Calculated properties

r2SCAN run on tungsten digermanide (WGe2) (#62), (100)-oriented surface, film 6.4 angstroms in thickness finished: density of states within about 0.2 eV of the Fermi level = 0.626 states/eV per atom
r2SCAN run on CoNi2Cu(11-20) (#166), film 4.9 angstroms in thickness finished: density of states within about 0.2 eV of the Fermi level = 0.798 states/eV per atom, spin polarisation near the Fermi level = -62.24 %, largest spin moment on one atom = 2.112 μB